## B-niobia, bromine atom occupying an oxygen lattice site, Wyckoff 4e, CN = 2 (Nb), ⟨d⟩ = 1.93 Å, μ = μ(pure element) for each species
rev-vdW-DF2 with HSE06 band edges results
remark: not checked against measurements
defect formation energy with EF halfway between the VBM and CBM: 2.82 eV
preferred defect charge q with the electron chemical potential at mid-gap: 1 e